Mn5FeCo6 in Cmmm, (010) surface, 17.9 Å film by hybrid DFT (HSE06) → electron work function 3.94 eV
Ga8Te3Se4S in P1, P substituting for Se (site 3 of 4), 1 in 8 by HSE06+D3(BJ) (remark: doubtful) → substitution energy E_sub 1.68 eV